DFT results

crystal, space group, system, method, mean atomic volume [Å³/atom]
orthorhombic Hf2Sn, Cmmm, -1% (100) biaxial strain, HSEsol, 21